Simulation summary

calcium cobalt gold silicide (CaCoAuSi2) in I-4m2, #119 by GGA-PBEsol -> bulk modulus 114 GPa
Pd3Tl2SeS in R3m, #160 by HSE -> bulk modulus 56 GPa
lanthanum palladium arsenide (LaPd6As) in P4/mmm, #123 by GGA-PBEsol -> bulk modulus 148 GPa
In3AlNSb3 in P3m1, #156 by GGA-PBEsol -> bulk modulus 51 GPa
Mg4Sn2S3Se3 in Cm, #8 by MACE-MPA-0 (machine-learned potential) -> bulk modulus 50 GPa
MgGeAs2 in I-42d, at 0.5 GPa by GGA-PBEsol -> bulk modulus 59 GPa
HfTi3Si2C6 in P3m1, #156 by MACE-MPA-0 (machine-learned potential) -> bulk modulus 149 GPa
Ca2ScIn9 in I4/mmm by SevenNet-l3i5 (machine-learned potential) -> bulk modulus 40 GPa